First-principles data

DFT (r2SCAN) gives Ga substituting for B in Cr2B (I4/mcm) (1 in 8) a substitution energy of 3.43 eV. DFT (LDA) gives Br_Cl (site 4 of 4) in W2NCl8 (P-1, triclinic) (1 out of 24) (remark: doubtful: it includes the strain energy of another functional's geometry) a substitution energy of 0.35 eV. PET-OMat-S+D3(BJ) (machine-learned potential) predicts that Sc_Hf in CsRbAg2HfSe4 (P2, monoclinic) (1 out of 4) has a substitution energy of 0.13 eV. vdW-DF2 predicts that In_Cu in stannite-type Cu2HgSnTe4 (1 out of 8) (remark: doubtful: it includes the strain energy of another functional's geometry) has a substitution energy of -0.08 eV. hybrid DFT (HSE06) gives Mg_Zn in LaZnIn (P63mc, hexagonal) (1 out of 8) a substitution energy of 0.35 eV. LAK predicts that S_O (site 2 of 3) in Pb3Hf2SnO9 (P3m1, trigonal) (1 out of 18) (remark: doubtful: it includes the strain energy of another functional's geometry) has a substitution energy of 3.45 eV. DFT (r2SCAN) gives Co_Pd in Sc2Pd (Fd-3m, cubic) (1 out of 8) a substitution energy of 1.56 eV. DFT (PBEsol) gives Zn_Ge in BaMg2AgGe (I4mm, tetragonal) (1 out of 5) a substitution energy of 1.25 eV. PET-OMat-S+D3(BJ) (machine-learned potential) predicts that Zn_Ga in a sheet of GaBNP (1 out of 8) has a substitution energy of 0.65 eV. SCAN gives P_As (site 2 of 4) in Mn4As6S3 (R3m, rhombohedral) (1 out of 12) (remark: doubtful: it includes the strain energy of another functional's geometry) a substitution energy of -0.29 eV. r²SCAN+rVV10 gives Bi_Se in α-germanium monoselenide (1 out of 16) a substitution energy of 1.85 eV. optPBE-vdW gives Cd_Pd (next to 8 Pd and 4 Ta) in TaPd6Bi (P4/mmm, tetragonal) (1 out of 24) (remark: doubtful: it includes the strain energy of another functional's geometry) a substitution energy of 1.23 eV.